First-principles data

r²SCAN on r²SCAN+rVV10 geometries gives a surface O atom (bonded to Ga, and to Si of the adsorbate; 0.5 Å above the adsorbate-free surface's top heavy atom) beside reacted SiH2Cl2 (split into ClH2Si (on O and Zn) and Cl (on Ga)) on bare, unpassivated amorphous InGaZnO4 (surface coverage 0.86 nm⁻²) (remark: one small patch, and a learned potential made the glass; other products may be lower) a Bader charge of O (ground state) of -1.47 e and a Bader charge of O (with the core hole, counting its charge) of -0.84 e.

RPBE predicts that interstitial F at the metastable form of the coincidence interface of Al-terminated θ-CuAl2(001) with N-terminated WC-type TaN(0001) (area per solute 1.08 nm², supercell with 3:15 surface cells, rotation angle 15°, in-plane strains in TaN of 0.1% and -3.7%) (remark: the same calculation in r2SCAN missed its lab check; an idealized interface, with no sites tried inside the TaN; the clean interface may be only metastable; a lower structure may exist; the fracture surfaces are metastable; a lower, rearranged form on a fracture surface isn't counted; the conductor would break within itself first) has a Rice-Wang change in the work of separation per solute atom (negative if embrittling) (solute on the TaN fracture surface) of -1.72 eV.

r²SCAN-D4//ωB97X-D3(BJ) predicts that ion-pair dissociation of gaseous CrO into Cr⁺ and O⁻ by electron impact (remark: not checked against measurements) has a thermochemical threshold energy at 0 K of 10.55 eV.

r²SCAN predicts that an O atom (bonded to 1 In, 1 Ga and 2 Zn at 1.83 to 2.34 Å) in amorphous phase of In-Ga-Zn-O with 3:1:2 cation stoichiometry (undefected host, quenched structure no. 5) (remark: such values missed their lab check; a learned potential made the glass; the sign means little, as η is near 1) has a quadrupole coupling C_Q of ¹⁷O of 3.30 MHz and a field-gradient asymmetry η of 0.90.

rev-vdW-DF2//r²SCAN+rVV10 predicts that the reaction H(g) → H(surface) on H-covered Ru(0001) at a coverage of 23.8 H atoms/nm², starting from the clean surface (periodic surface cell, 0.76 nm² in area) (remark: r2SCAN+rVV10 missed its lab check) has a mean reaction energy (from zero up to this coverage) of -2.68 eV.

ωB97M-V//ωB97X-D3(BJ) predicts that the gas-phase dissociative electron attachment e⁻ + MeCN → CN + CH3⁻ (parent molecule: acetonitrile) (remark: not checked against measurements) has a thermochemical threshold energy at 0 K of 5.48 eV.

a mean-field microkinetic model on r²SCAN+rVV10//rev-vdW-DF2 (worse than guessing on published processes) gives Mo thermal ALD on Mo(321) with MoO2I2 as the precursor and Si2H6 as the co-reactant (doses: 10 Pa for 2 s then 100 Pa for 10 s, with 5 s purges) (remark: this model missed its lab check; every site acts as a step edge in the model; some by-products' volatility is assumed; saturation is unsure, as dense layers rebuild the surface; no growth of Mo, with solid SiO2 favoured; that may be false, as this functional puts deposition too far uphill) a net Mo growth per cycle (100 °C) of 0.00 atoms/nm², a net Mo growth per cycle (200 °C) of 0.00 atoms/nm² and a net Mo growth per cycle (400 °C) of 0.00 atoms/nm².

r²SCAN gives an O atom (bonded to 2 In and 1 Zn; 3.42 Å from the defect) at an O vacancy holding one H (charge -1; as H on metal; the missing O was bonded to 4 In; nearest metals In at 1.9 Å, In at 2.1 Å, In at 2.3 Å, In at 2.6 Å and Zn at 3.1 Å) in amorphous In-Zn-O with In:Zn = 1:1 (remark: not checked against measurements; a learned potential made the glass; it may ionize in a larger cell; metals trap two of the electrons, and in HSE06 such forms are almost never as stable as charge +1; without the cell's charged background, about 0.2 eV higher per unit of positive charge; with the core hole its sign may differ) an initial-state O 1s binding-energy shift (relative to its element's mean in the defect-free film) of -0.63 eV and an initial-state O 1s binding-energy shift (relative to the same atom without the defect) of -0.04 eV.